* indium antimonide (InSb) (Cmcm, no. 63): PBEsol formation energy 0.0 eV/atom [expt.: InSb (F-43m): formation enthalpy -0.1613 eV/atom (298 K)]